Simulation summary

Compound & Space group & Case & Method & Deformation potential constant E$_{1}$ for electrons [eV] \\
\hline
Cu$_{2}$MgGeSe$_{4}$ & I$\bar{4}$2m & - & strained cells' levels (r²SCAN, without spin-orbit coupling) & 5.2 \\
Mg$_{2}$CdTe$_{3}$ & Imm2 & temperature: 600, bands: hse06, carriers: electrons, doping: 19 & strained cells' levels (r²SCAN, without spin-orbit coupling) & 4.0 \\
Mg3V2O8 & Cmce & - & strained cells' levels (r²SCAN, without spin-orbit coupling) & 0.5 \\
CdBeSe$_{2}$ & I$\bar{4}$2d & - & strained cells' levels (r²SCAN, without spin-orbit coupling) & 4.9 \\